Computed values

Q: What does rev-vdW-DF2 give for CH3OH adsorbed on Ru(0001) precovered with 2.5 acac per nm² (1.59 nm² cell, acac: acetylacetonate)?
A: The nearest surface Ru distance from adsorbate O is 2.24 Å, the maximum C-H bond length within the adsorbate is 1.11 Å, the C–O bond length in the adsorbate is 1.43 Å and the O–H bond length in the adsorbate is 1.00 Å.

Task: estimate the HSE06 hybrid DFT result for an O atom (bonded to 2 Si at 1.62 Å with an angle of 132°; 3.3 Å from the defect's centre; 2.4 Å into the amorphous SiO2 from the interface) at a Si dangling bond (backed by three Si, a centre of the Pb family) with added F (charge 0; 0.1 Å into the Si0.75Ge0.25 from the interface) in a stack of SiO2 on Si0.75Ge0.25(110) strained to Si (remark: one small model of the interface).
Answer: O IAO charge (ground state) -0.91 e

Task: estimate the PBEsol ΔSCF on r²SCAN+rVV10 geometries result for a surface Hf atom (bonded to 6 O, and to F of the adsorbate; 1.8 Å below the adsorbate-free surface's top heavy atom) beside intact adsorbed SF4 on monoclinic HfO₂(1̄11) hydroxylated to 2.3 bridged and 2.3 terminal OH groups/nm² (adsorbed at an areal density of 0.76/nm²) (remark: its lab check passed, but had no case like this; partly dissociated, with a bond stretched by over 18%; at best metastable, as a reacted form is lower; less sure for a transition metal in a compound).
Answer: EB(Hf 4f7/2) − EB(substrate Hf 4f7/2) 0.17 eV

Task: estimate the r²SCAN ΔSCF result for a Ga atom (neighbours O at 1.81, 1.81, 1.91 and 2.00 Å; nearest metal In at 2.85 Å; 2.14 Å from the defect) at an O vacancy (charge +2; the missing O was bonded to 2 In and 1 Ga; nearest metals Ga at 2.1 Å, In at 2.4 Å, In at 2.4 Å, Zn at 2.9 Å and In at 3.5 Å) in amorphous 10:1:1 indium-gallium-zinc oxide (remark: not checked against measurements; a learned potential made the glass; without the cell's charged background, about 0.2 eV higher per unit of positive charge).
Answer: ΔEB(Ga 2p) with respect to the pristine-film Ga average 0.36 eV

Task: estimate the r2SCAN meta-GGA result for an O atom (neighbours Zn at 1.91 Å (which has 4 O), Ga at 1.91 Å (4 O), Zn at 1.96 Å (4 O), In at 2.26 Å (6 O); 2.78 Å from the defect) at an O vacancy (charge 0; the missing O was bonded to 2 In and 1 Zn; nearest metals In at 2.0 Å, Zn at 2.3 Å, In at 2.6 Å, Zn at 2.6 Å and In at 3.0 Å) in amorphous 2:1:3 indium-gallium-zinc oxide (remark: not checked against measurements; a learned potential made the glass; it may ionize in a larger cell; with the core hole its sign may differ).
Answer: initial-state ΔBE(O 1s) vs. the O mean in the defect-free film 0.55 eV and defect-induced initial-state shift in the O 1s binding energy of the same atom 0.34 eV

Task: estimate the r²SCAN with half a core hole result for an O atom (of a hydroxyl; neighbours Ga at 1.87 Å (which has 4 O), Ga at 2.22 Å (5 O); H at 0.969 Å; 0.97 Å from the defect) at interstitial H (charge +1; as a hydroxyl; nearest metals Ga at 2.4 Å, Ga at 2.7 Å, Ga at 3.1 Å, Ga at 3.3 Å and Ga at 3.3 Å) in Ga₂O₃ in the amorphous state (smeared by 1 eV, energy axis anchored to the peak position measured for ZnO) (remark: not checked against measurements; a learned potential made the glass).
Answer: O K-edge XANES peak height (absolute cross section, peak 1 of 4) 1.12 Mb, absolute height of the 2nd of 4 peaks in the oxygen K-edge absorption spectrum 0.92 Mb, maximum cross-section of the 3rd of 4 peaks in the O K-edge absorption spectrum 1.14 Mb and photoabsorption cross-section σ at O K-edge peak 4 of 4 0.51 Mb

Task: estimate the r²SCAN+rVV10 result for a rearranged form of bare monoclinic ZrO2(001), after adsorbing 2.8 HF per nm² (1.07 nm² cell) (remark: a rebuilt layer, which a real surface needn't reach).
Answer: VBM of the upper half of the slab vs. vacuum -7.65 eV and conduction band edge of the slab's upper half on the absolute (vacuum) scale -3.07 eV

Q: What does r2SCAN meta-GGA give for InSb (F-43m) with Cd on 3.12% of the In sites (4.5×10²⁰ cm⁻³) (periodic array of neutral dopants, at the undoped r2SCAN+rVV10 lattice, no spin-orbit coupling) (remark: not checked against measurements)?
A: The ratio of doped to pristine band group velocity at the Fermi level, with supercell folding corrected for is 0.99, the Bloch character of the unfolded band at the Fermi energy is 96 %, the Cd character of the band at the Fermi surface is 1.5 % and the site-projected band weight at the Fermi surface (replaced atom, before doping) is 0.7 %.

Q: What does HSE06 hybrid DFT give for a Ga_{Si}-Ga_{Si} pair in diamond cubic Si [Fd3̄m] (spin magnetic moments of 1 and 0 μB in charge states -1 and -2, respectively) (remark: the pair isn't bound at some charges; from an extrapolated curve; such barriers missed their lab check, and real ones can be far lower)?
A: The classical hole-capture energy barrier from the crossing of the configuration-coordinate curves, initial charge -2 is 1.05 eV.

Task: estimate the PBEsol on rescaled r²SCAN geometries result for a free-standing 1.1 nm thick (100) film of tetragonal CuAl₂ intermetallic [I4/mcm] (11 atomic planes, both surfaces truncated at the Al plane 1.09 Å above the next Al plane, ordered array of 3.5 O adatoms per nm² on the upper surface, current in the [001] direction at 300 K) (remark: not checked against measurements; partly reconstructed from the ideal cut).
Answer: ballistic conductance normalised to width 7.33 G₀/nm, ballistic Landauer conductance per cross-sectional area G/A 0.515 ×10¹⁵ S/m², ballistic conductance per unit area relative to bulk 0.451, ratio of electrical conductivity to that of the bulk for a common constant relaxation time 0.275 and G_bal/G_bal,clean along the same crystal direction 0.509

Task: estimate the DFT (PBEsol) result for wurtzite ZnO doped with 25% Cd on the cation sites ((0001) layer biaxially strained by 0%, one Zn₃₆Cd₁₂O₄₈ quasirandom cell, no configurational averaging) (remark: not checked against measurements; the gap is narrow, which makes responses unsure).
Answer: static dielectric constant perpendicular to c at fixed strain 12.02 and static relative permittivity εr along c at constant strain 12.63

Task: estimate the r2SCAN meta-GGA result for an H atom (of a hydroxyl; nearest O at 1.089 and 1.32 Å; its O has Ga at 1.82 Å (which has 4 O), Ga at 1.85 Å (4 O)) at an O vacancy with two H 2.7 and 4.2 Å away (charge +2; as one H on metal and a hydroxyl; the missing O was bonded to 3 Ga; the metals nearest to the vacant site are Ga at 2.0 Å, Ga at 2.1 Å, Ga at 2.4 Å, Ga at 2.8 Å and Ga at 3.4 Å) in Ga-Zn-O in the amorphous phase (Ga:Zn at. ratio 5:1) (remark: such values missed their lab check, which had only other elements; a learned potential made the glass).
Answer: nuclear quadrupole coupling constant C_Q of ²H 0.075 MHz and EFG tensor asymmetry 0.33

Q: What does PBEsol ΔSCF on r²SCAN+rVV10 geometries give for a C atom (bonded to O and Co; one of 2 alike) of intact adsorbed Co(CO)3(NO) on (2×2) phase of fcc-site O on Ir(111) at 1/4 ML coverage (adsorbed at an areal density of 0.98/nm²) (remark: its lab check passed, but had no case like this; partly dissociated, with a bond stretched by over 18%; at best metastable, as a reacted form is lower)?
A: The BE(C 1s) relative to the Fermi edge with single-line experimental calibration is 286.08 eV.

Q: What does HSE06 hybrid DFT give for oxygen vacancy (V_O) close to the interface between amorphous La₂O₃ and amorphous HfO₂ (layer: amorphous La₂O₃, distance from interface 2: 0.4 Å, bonded atoms: 1 Hf + 3 La, Fermi level: VBM of a-La₂O₃, reference: O₂ molecules) (remark: one site in one model; not checked against measurements)?
A: The E_f (q = +1) is 2.58 eV and the E_f (q = 0) is 6.39 eV.

Task: estimate the r2SCAN meta-GGA result for wurtzite Al₀.₇₅Sc₀.₂₅N with oxygen substituted on 6.25% of anion sites and a compensating cation-vacancy concentration of 2.08% of cation sites ((0001)-oriented film at 0% epitaxial strain, biaxial, one Al₃₅Sc₁₂N₄₅O₃ special quasirandom structure, uniform switching through the hexagonal layered (h-BN-type) phase) (remark: not checked against measurements).
Answer: barrier height for polarization switching 291.9 meV per formula unit and energy of the polarization-reversed state with respect to the starting state, for a fixed dopant arrangement 10.7 meV per formula unit

Q: What does r²SCAN+rVV10 give for Ba-substituted Pbca Hf₀.₅Zr₀.₅O₂ (antipolar orthorhombic), Ba/(all cations) = 3.12%, compensating O vacancy site fraction = 1.56% (film constrained in plane to the (111) net of the polar phase, biaxially strained by +3%, own lowest-energy orientation, alloy modeled by one Zr₁₆Hf₁₅BaO₆₃ SQS) (remark: not checked against measurements)?
A: The short lattice constant of the pseudocubic cell is 5.106 Å, the median of the three pseudocubic lattice parameters is 5.155 Å and the maximum pseudocubic lattice parameter is 5.329 Å.